DFT results

Within DFT (PBEsol), IrAu2CdZn4 (space group R-3m, #166) is found to have a density of 13.10 g/cm^3, an average nearest-neighbor distance of 2.626 angstrom, a lattice parameter along the a axis of 4.396 angstrom, a c lattice constant of 21.80 angstrom and an average nearest-neighbor distance at the 8-coordinate Ir site of 2.630 angstrom.
Within PET-OMat-S (machine-learned potential), NbW6 (space group Fmmm) is found to have a wavenumber of the lowest-lying optical phonon at the Brillouin zone centre (negative if imaginary) of 52.10 cm⁻¹.
ordered Cd0.75Hg0.25Se (space group Pm, #6) was studied in DFT (PBE), where its density equals 5.887 g/cm^3, its average nearest-neighbor distance equals 2.688 angstrom, its lattice parameter along the a axis equals 7.186 angstrom, its lattice constant b equals 4.405 angstrom, its c lattice constant equals 7.607 angstrom and its cell angle beta (conventional cell) equals 90.00 °.
VCr2O6 (space group Cmmm, #65) was studied in PET-OMat-S (machine-learned potential), where its total energy with respect to the P42/mnm-ordered phase equals -1.550 meV atom⁻¹.
Within HSE06 hybrid DFT, titanium orthosilicate (TiSiO4) (space group P2, #3) is found to have a calculated minimum vertical band gap of 5.783 eV.
A sheet of NiPO3 was studied in WC (remark: not the ground state), where its calculated VBM–CBM gap equals 0.9 eV.
Within DFT-LDA, ZrTe2 (space group P-3m1) (+0.75% biaxial strain in the (0001) plane) (remark: without LO-TO splitting) is found to have a highest optical phonon frequency at Γ of 220 cm⁻¹.
Within PBE0, double perovskite LiSr2ReO6 (space group Fm-3m) (+1% uniaxial strain along [111]) is found to have a calculated minimum vertical band gap of 3.906 eV.
ordered Mg0.5Zn0.5O (space group R3m, #160) (-0.8% biaxial strain in the (0001) plane) was studied in DFT (PBE), where its E_strain equals 1.332 meV atom⁻¹ and its average in-plane normal stress (+ tensile, − compressive) equals -2.003 GPa.
A nanosheet of TaW2S3Se3 was studied in DFT (PBEsol), where its average nearest-neighbor distance equals 2.444 angstrom, its separation of the outermost nuclei along the surface normal equals 3.464 angstrom, its lattice parameter along the a axis equals 3.273 angstrom, its lattice constant b equals 16.96 angstrom and its average nearest-neighbor distance at the 6-coordinate Ta site equals 2.503 angstrom.
Within r2SCAN meta-GGA, ZrO2 (space group P42/nmc) (+3.6% uniaxial strain along [110]) is found to have a reciprocal of the direction-averaged inverse hole effective mass of 1.366 m_0.
Within DFT-LDA, TiMoN2 (space group P-6m2, #187) is found to have an average DOS within approximately ±0.2 eV of the Fermi level of 0.356 states/eV per atom and a mean magnitude of the group velocity on the Fermi surface of 2.075 10⁵ m/s.
CoCu (space group P4/nmm, #129) was studied in DFT (PBE), where its wavenumber of the lowest-lying optical phonon at the Brillouin zone centre (negative if imaginary) equals 135.6 cm⁻¹.
Within SevenNet-0 (machine-learned potential), ZrSnO4 (space group C2, #5) is found to have a cell volume per atom of 27 Å^3/atom.
A nanosheet of ordered ReS1.5Se0.5 was studied in PET-MAD-S 1.6 (machine-learned potential) (remark: doubtful: the cells may differ in a second way, such as a distortion that only some of them made, so their differences needn't come from the stated change), where its formation enthalpy equals -0.4 eV/atom.
Within DFT (PBEsol), Cu3Cl2Br (space group I4/mmm, #139) (remark: without LO-TO splitting) is found to have a highest optical phonon frequency at Γ of 211 cm⁻¹.
Within DFT (PBEsol), GaZnAlO4 (space group R3m) (on the lattice of ScZnAlO4) (remark: without LO-TO splitting) is found to have a highest optical phonon frequency at Γ of 595 cm⁻¹.
Co3Pt2Cu2 (space group I4/mmm, #139) was studied in PET-OMat-S (machine-learned potential), where its formation enthalpy equals -0.1 eV/atom.
Within LDA (VWN), VNbO4 (space group Cmmm, #65) is found to have an average DOS within approximately ±0.2 eV of the Fermi level of 0.628 states/eV per atom, a spin polarization near E_F of 82.69 % and a maximum local spin moment of 1.379 Bohr magnetons.
ZrSnS2Se2 (space group P3m1, #156) was studied in optB88-vdW, where its effective mass of electrons equals 0.44 m_0.
Within DFT (PBE), TaSiC2 (space group P-4m2, #115) is found to have a wavenumber of the lowest-lying optical phonon at the Brillouin zone centre (negative if imaginary) of 193.3 cm⁻¹.
Sr2SiCO6 (space group R32, #155) was studied in PET-OMat-S (machine-learned potential) (remark: without LO-TO splitting), where its highest optical phonon frequency at Γ equals 1349 cm⁻¹.
Within DFT-LDA, C1b MnPtSb is found to have a formation enthalpy of -0.1 eV/atom.
Within PET-MAD-S 1.6 (machine-learned potential), ordered Sn1.5Ge1.5N4 (space group R3, #146) is found to have a formation enthalpy of 0.1 eV/atom.